Computed values

mBEEF gives Pd₄S (P4̄2₁c) (+3.6% uniaxial strain along [100], other dimensions held) an electronic DOS in a window of about ±0.2 eV centered on the Fermi energy of 0.543 states/eV per atom.
PET-OMAD-S+D3(BJ) (machine-learned potential) predicts that AsGa₄NP₂ (I4̄2m) has a volume of 17.5 A^3/atom.
AM05 predicts that CaAg2GeS4 (I222) has a volume of 21.4 A^3/atom.
DD-r²SCANH predicts that Ag₂Ga₂SSe₃ (C2) (+1.6% biaxial strain in the (001) plane) has a calculated smallest direct gap of 1.732 eV.
r2SCAN predicts that F₆In₂MnZn (Fm3̄m) (+1% biaxial strain in the (110) plane) has a volume of 14.7 A^3/atom.
MS-B86bl predicts that Au₄HfMn (P4/mmm) (at 16 GPa) has a volume of 15.9 A^3/atom.
PBEsol gives S₄SbSc₄ (I4/m) (remark: without LO-TO splitting) a highest-frequency Γ mode without LO–TO splitting of 323 cm-1.
rVV10 gives Br₂ClNbO (C2) (-2.4% uniaxial strain along [100]) a strain energy of 1.291 meV/atom and a σ (uniaxial, tension positive) of -0.714 GPa.